Computed values

- lone Cu adatom on an Bi-doped Cu(111) surface (1/4 of top-layer sites substituted): transition-state theory on RPBE with r²SCAN+rVV10's prefactor (remark: not checked against measurements; the added element's arrangement is assumed) rate per path of hopping in the easiest direction (25 °C) 2.8e+06 s⁻¹, rate per path of hopping in the easiest direction (100 °C) 4.2e+07 s⁻¹, rate per path of hopping in the easiest direction (250 °C) 9.5e+08 s⁻¹, rate per path of hopping in the easiest direction (400 °C) 5.4e+09 s⁻¹